Computed values

According to PET-OMat-S (machine-learned potential), Ba3SrCa4Sn2Si2 (Pm) (1 + 1 superlattice) has a Debye temperature derived from elastic moduli of 226.6 K.
According to PET-MAD-S 1.6 (machine-learned potential), Sr<sub>2</sub>Mg<sub>4</sub>CuAu (Amm2, no. 38) (m/n superlattice, m = 1, n = 1) has a Debye temperature derived from elastic moduli of 236.6 K.
At the PET-OMAD-S (machine-learned potential) level, Mo2SiP (Pmc21) (1 + 1 superlattice) shows a Debye temperature derived from elastic moduli of 515.4 K.
According to r2SCAN, NbMoAs2 (Pc) (2 + 2 superlattice) has a Debye temperature derived from elastic moduli of 451.9 K.